First-principles data

Hf2SeTe [Pc] was studied in HSE06, where its energy of mixing from HfSe and HfTe in the I41md structure equals 62.99 meV/atom.